DFT results

Calculations on Mo1 O12 Rb6 W2 in C2/m (gap: HSE06, wavelength: 500, thickness: 500) with r2SCAN with independent particles and HSE06's gap, at 500 nm yield a n at 500 nm (for ħω < direct Eg) of 1.74 and a birefringence at 500 nm (if below the direct band gap) of 0.016.